* InAl3N2P2 (space group P3m1): DFT-HSE06 theoretical band gap 0.41 eV
* Al7InAs8 (space group P-3m1): r²SCAN+D3(BJ) theoretical band gap 0.00 eV